Simulation summary

Formula	Case	Functional	Remark	Result
methylated a-SiO₂ slab modeling SiOCH, bearing 2.8 Si-CH₃ groups and 1.4 OH groups per nm²	reaction C-H* + RuO4 → C-(RuO4·H)* at a full inhibitor layer of methanesulfonic acid (bound by MeSO3H + OH* → CH3SO3* + H2O; 0.7 per nm²), cell footprint 1.45 nm², gas pressure set to 10 Pa	transition-state theory on HSE06-D3(BJ)//r²SCAN+rVV10	not checked against measurements; one patch of a glass that a learned potential made; the product can fall back, so it assumes a further step that takes 1 s; the slab may have a lower form; with estimated vibrations	lg(r_net / s⁻¹) per site, competing pathways excluded, T = 150 °C -7.3; lg(r_net / s⁻¹) per site, competing pathways excluded, T = 250 °C -5.9; lg(r_net / s⁻¹) per site, competing pathways excluded, T = 350 °C -4.9
non-crystalline Si₃N₄ with 4.3 surface NH₂ and 4.3 surface NH per square nanometer	reaction NH2* + pyrrole → NC4H4* + NH3, cell footprint 1.16 nm², gas pressure set to 10 Pa	transition-state theory on ωB97M-V//r²SCAN+rVV10	r2SCAN+rVV10 missed its lab check on sticking probabilities; its edge-sharing tetrahedra may be unusually reactive; one patch of a glass that a learned potential made; the slab has a lower form; with estimated vibrations	lg(r_net / s⁻¹) per site, competing pathways excluded, T = 150 °C -11.2; lg(r_net / s⁻¹) per site, competing pathways excluded, T = 250 °C -9.1; lg(r_net / s⁻¹) per site, competing pathways excluded, T = 350 °C -7.7; lg(r_net / s⁻¹) per site, competing pathways excluded, T = 450 °C -6.7
amorphous Al₂O₃ with 7.2 OH/nm²	reaction PhPO3H2 → PC6H6O3* + H* (PhPO3H2 = phenylphosphonic acid), cell footprint 1.11 nm², gas pressure set to 10 Pa	transition-state theory on optB88-vdW//r²SCAN+rVV10	r2SCAN+rVV10 missed its lab check on sticking probabilities; includes a surface proton's move; no saddle was found; one patch of a glass that a learned potential made; the product can fall back, so it assumes a further step that takes 1 s; the slab has a lower form	lg(r_net / s⁻¹) per site, competing pathways excluded, T = 150 °C 4.3; lg(r_net / s⁻¹) per site, competing pathways excluded, T = 250 °C 4.3; lg(r_net / s⁻¹) per site, competing pathways excluded, T = 350 °C 4.2; lg(r_net / s⁻¹) per site, competing pathways excluded, T = 450 °C 2.7
clean (0001) facet of Ru	reaction [C5H6O2]H* + TiCl4 → [C5H6O2]TiCl3* + HCl at a full inhibitor layer of acetylacetone (enol) (bound by Hacac → C5H7O2* + ½ H2; 2.5 per nm²), cell footprint 1.57 nm², gas pressure set to 10 Pa	transition-state theory on optB88-vdW//r²SCAN+rVV10	not checked against measurements; from a constrained structure, not a true saddle; the top may be a constrained point on the way into the layer; with estimated vibrations	lg(r_net / s⁻¹) per site, competing pathways excluded, T = 150 °C 3.4; lg(r_net / s⁻¹) per site, competing pathways excluded, T = 250 °C 3.2; lg(r_net / s⁻¹) per site, competing pathways excluded, T = 350 °C 3.0
clean (110) facet of W	reaction MoCl5 → MoCl4* + Cl* at a full inhibitor layer of methanesulfonic acid (bound by MeSO3H → CH3SO3* + ½ H2; 6.1 per nm²), less one molecule per cell,, cell footprint 1.48 nm², gas pressure set to 10 Pa	transition-state theory on optB88-vdW//r²SCAN+rVV10	not checked against measurements; from a constrained structure, not a true saddle; the inhibitors move aside, over an unknown barrier; the product can fall back, so it assumes a further step that takes 1 s; with estimated vibrations	lg(r_net / s⁻¹) per site, competing pathways excluded, T = 250 °C -10.7; lg(r_net / s⁻¹) per site, competing pathways excluded, T = 400 °C -5.4; lg(r_net / s⁻¹) per site, competing pathways excluded, T = 550 °C -4.2
bare TiN(100)	reaction [C4H9S]* + Ru(tmm)(CO)3 → [C4H9S]Ru(tmm)(CO)2* + CO (Ru(tmm)(CO)3 = tricarbonyl(trimethylenemethane)ruthenium) at a full inhibitor layer of butanethiol (bound by BuSH → C4H9S* + ½ H2; 5.6 per nm²), less one molecule per cell,, 1.78 nm² cell, gas at 10 Pa	transition-state theory on r²SCAN+rVV10	not checked against measurements; from a constrained structure, not a true saddle; the final products' energy is unknown; the reference layer relaxed to a lower form; with estimated vibrations	lg(r_net / s⁻¹) per site, competing pathways excluded, T = 150 °C -35.5; lg(r_net / s⁻¹) per site, competing pathways excluded, T = 250 °C -29.2; lg(r_net / s⁻¹) per site, competing pathways excluded, T = 350 °C -24.9
amorphous HfO2 with 6.7 OH per nm²	reaction HfCl4 → HfCl3* + Cl*, 1.19 nm² cell, gas at 10 Pa	transition-state theory on rev-vdW-DF2//r²SCAN+rVV10	this method missed its lab check on sticking probabilities; one patch of a glass that a learned potential made; the product can fall back, so it assumes a further step that takes 1 s	lg(r_net / s⁻¹) per site, competing pathways excluded, T = 150 °C -3.0; lg(r_net / s⁻¹) per site, competing pathways excluded, T = 250 °C -2.4; lg(r_net / s⁻¹) per site, competing pathways excluded, T = 350 °C -2.0; lg(r_net / s⁻¹) per site, competing pathways excluded, T = 450 °C -1.7
clean (111) facet of Cu	reaction MoO2Cl2 → MoO2Cl* + Cl* at a full inhibitor layer of acetylacetone (enol) (bound by Hacac → C5H7O2* + ½ H2; 2.7 per nm²), less one molecule per cell,, cell footprint 1.48 nm², gas pressure set to 10 Pa	transition-state theory on optB88-vdW//r²SCAN+rVV10	not checked against measurements; from a constrained structure, not a true saddle; the inhibitors move aside, over an unknown barrier; the product can fall back, so it assumes a further step that takes 1 s; with estimated vibrations	lg(r_net / s⁻¹) per site, competing pathways excluded, T = 250 °C 3.3; lg(r_net / s⁻¹) per site, competing pathways excluded, T = 400 °C 0.3; lg(r_net / s⁻¹) per site, competing pathways excluded, T = 550 °C -2.1